{"formula": "high-temperature clinoenstatite (magnesium metasilicate)", "sg": "C2/c, No. 15", "case": "(001) facet, 7.4 Å thick layer", "xc": "DFT-LDA", "ionization energy [eV]": 6.20}
{"formula": "TaNbC", "sg": "P2/m, No. 10", "case": "O at the C position (O_C) (next to 4 Nb and 2 Ta), 1 of 8 replaced", "xc": "DFT (PBEsol)", "electronic DOS in a window of about ±0.4 eV centered on the Fermi energy [states/eV per atom]": 0.377}
{"formula": "MgBi (11-20) surface", "sg": "P-6m2, No. 187", "case": "7.3 Å thick layer", "xc": "DFT-LDA", "calculated bandgap [eV]": 0.00}
{"formula": "antimony tritelluride", "case": "neutral missing Te atom (v_Te) (3-fold site) in a sheet, 45-atom supercell at -2% equibiaxial in-plane strain, antimony-rich environment", "xc": "PET-OMat-S+D3(BJ) (machine-learned potential)", "energy of formation [eV]": 1.16}
{"formula": "AlCu (110) surface", "sg": "P4/mmm, No. 123", "case": "18.0 Å thick layer", "xc": "DFT (PBE)", "electronic DOS in a window of about ±0.2 eV centered on the Fermi energy [states/eV per atom]": 0.339}
{"formula": "Ba2PtAuAs2", "sg": "P-6m2", "xc": "SevenNet-0 (machine-learned potential)", "Hill-averaged shear modulus G_H [GPa]": 19.23, "Young's modulus (Voigt–Reuss–Hill average) [GPa]": 51.86, "elastic modulus C11 [GPa]": 99.79, "elastic modulus C12 [GPa]": 62.33, "elastic modulus C13 [GPa]": 36.18, "elastic modulus C33 [GPa]": 67.06}
{"formula": "NiFe (100) surface", "sg": "C2/m, No. 12", "case": "4.1 Å thick layer", "xc": "MEAM (force field)", "specific surface energy [J/m^2]": 1.93}
{"formula": "WZ gallium(III) arsenide (10-10) surface", "case": "3.5 Å thick layer", "xc": "DFT (PBEsol)", "conduction band minimum below the vacuum level [eV]": 3.59, "expt.": "GaAs (cubic, F-43m): electron affinity = 4.07 eV"}
{"formula": "zinc-blende AlAs", "sg": "F-43m", "case": "(110) surface, 12.2 Å film", "xc": "HSE06@PBE", "calculated E_g^dir [eV]": 2.305, "expt.": "bulk AlAs (zincblende, F-43m): smallest direct gap = 2.95 eV (300 K)"}
{"formula": "CoPtNi2Si4", "sg": "P21/m, No. 11", "xc": "revPBE", "electronic DOS in a window of about ±0.4 eV centered on the Fermi energy [states/eV per atom]": 0.286}
{"formula": "CaBe2As2 (11-20) surface", "sg": "P-3m1, No. 164", "case": "7.7 Å thick layer", "xc": "DFT (PBEsol)", "conduction band minimum below the vacuum level [eV]": 2.84}
{"formula": "Heusler LuCu2In (110) surface", "sg": "Fm-3m, No. 225", "case": "6.8 Å thick layer", "xc": "DFT (PBEsol)", "specific surface energy [J/m^2]": 1.44}
{"formula": "NiAs-type chromium monotelluride (10-10) surface", "case": "3.5 Å thick layer", "xc": "DFT (PBEsol)", "average distance from each atom to its closest neighbor [Å]": 2.765, "z_max − z_min of the slab's atomic positions [Å]": 2.239, "minimum interatomic distance [Å]": 2.765}
{"formula": "Hf2ZrTiO8", "sg": "P-42m, No. 111", "xc": "DFT (PBE)", "lattice parameter a [Å]": 5.095, "unit cell dimension c [Å]": 5.090}
{"formula": "ScInAlN3", "sg": "Cm, No. 8", "xc": "DFT (PBEsol)", "lattice parameter a [Å]": 17.78, "unit-cell parameter b [Å]": 3.373, "unit cell dimension c [Å]": 5.280, "ρ_calc [g/cm³]": 4.797, "average distance from each atom to its closest neighbor [Å]": 2.000, "β (conventional cell) [deg]": 90.19}
{"formula": "iron(III) chloride", "sg": "P312, No. 149", "case": "free-standing 2D crystal, 1-layer", "xc": "DFT (PBEsol)", "net spin moment [μ_B/atom]": 1.25}
{"formula": "CsCrF4", "sg": "P-62m", "xc": "DFT (PBEsol)", "net spin moment [μ_B/atom]": 0.50}
{"formula": "PtPdSi (110) surface", "sg": "F-43m, No. 216", "case": "8.1 Å thick layer", "xc": "PET-OMat-S (machine-learned potential)", "specific surface energy [J/m^2]": 1.20}
{"formula": "ordered Sn0.5Si0.5O2", "sg": "Cmmm, No. 65", "case": "neutral Si antisite on the Sn site (Si_Sn), 24-atom supercell, referenced to the pure elements", "xc": "DFT (PBEsol)", "energy of formation [eV]": -2.67}
{"formula": "NiCu2", "case": "(010) slab, thickness ≈ 7 Å, Au substituted for the outermost Cu", "xc": "PBEsol+SOC", "remark": "doubtful", "electronic DOS in a window of about ±0.2 eV centered on the Fermi energy [states/eV per atom]": 0.816}
{"formula": "ordered In0.5Ga0.5Se", "sg": "P63mc, No. 186", "case": "free-standing 2D crystal, 1-layer", "xc": "DFT-LDA", "remark": "doubtful", "conduction band minimum below the vacuum level [eV]": 4.35}
{"formula": "In2CS", "sg": "P3m1", "case": "(11-20) surface, 3.8 Å film", "xc": "DFT (PBEsol)", "specific surface energy [J/m^2]": 0.70}
{"formula": "Zr3STe5", "sg": "P3m1, No. 156", "case": "Se at the Te position (Se_Te) (site 4 of 5), 1 of 20 replaced", "xc": "DFT (PBE)", "electronic DOS in a window of about ±0.4 eV centered on the Fermi energy [states/eV per atom]": 0.300}
{"formula": "ilmenite-type magnesium metagermanate", "sg": "R-3, No. 148", "xc": "r2SCAN+rVV10", "remark": "doubtful: it includes the strain energy of another functional's geometry", "ΔE_f [eV per atom]": -2.45, "expt.": "MgGeO3 (phase not stated): formation enthalpy = -1208.3 kJ/mol (298 K)"}
{"formula": "Mo3TlTe3", "sg": "P63/m, No. 176", "case": "neutral Te antisite on the Tl site (Te_Tl), 28-atom supercell, referenced to the pure elements", "xc": "PET-OMat-S (machine-learned potential)", "energy of formation [eV]": 1.87}
{"formula": "ordered Ge0.3Si0.7", "sg": "R3m, No. 160", "case": "Al at the Ge position (Al_Ge) (site 2 of 3), 1 of 9 replaced", "xc": "PET-OMat-S (machine-learned potential)", "substitution energy [eV]": 0.60}
{"formula": "NbMoSe3Te", "sg": "P3m1", "case": "Sc substituting for Nb, 1 in 4", "xc": "MACE-MPA-0 (machine-learned potential)", "remark": "doubtful: it includes the strain energy of another functional's geometry", "substitution energy [eV]": -0.83}
{"formula": "Nb5S8", "sg": "C2/m, No. 12", "xc": "PBE+D3(BJ)", "mean interlayer d-spacing [Å]": 12.18}
{"formula": "Te5Se", "sg": "C2", "xc": "r2SCAN+rVV10", "mean atomic volume [A^3/atom]": 33.0}
{"formula": "Sc5N4P", "sg": "R-3m, No. 166", "case": "C at the N position (C_N) (site 1 of 2), 1 of 16 replaced", "xc": "r2SCAN+D3(BJ)-ATM", "electronic DOS in a window of about ±0.4 eV centered on the Fermi energy [states/eV per atom]": 0.142}
{"formula": "TlGaSe2", "sg": "I4/mcm", "case": "(100) surface, 3.9 Å film", "xc": "DFT (PBEsol)", "conduction band minimum below the vacuum level [eV]": 4.39}
{"formula": "SiGe5N8", "sg": "Pm", "case": "neutral Ge vacancy (site 1 of 5), 28-atom cell", "xc": "DFT (PBE)", "average outward breathing displacement of the defect's nearest neighbours [Å]": 0.030, "maximum host-atom displacement [Å]": 0.220}